First-principles data

We ran DD-RSH-CAM on trigonal Ba₃Se₂Te (space group P3̄m1) (using the Sr₃Se₂Te cell parameters) and found that its calculated smallest valence-to-conduction band gap at the same k-point is 2.675 eV.

When rhombohedral cesium hexafluorobromate(V) (space group R3̄m) is calculated with GGA-PBEsol, the calculated smallest valence-to-conduction band gap at the same k-point is 4.012 eV.

We ran TM on triclinic Be₂Al₂Si₂P₅N (space group P1) and found that its calculated smallest valence-to-conduction band gap at the same k-point is 1.177 eV.

When hexagonal BaPdO₃ (space group P6₃mc) is calculated with DD-r2SCANH, the calculated smallest valence-to-conduction band gap at the same k-point is 3.916 eV.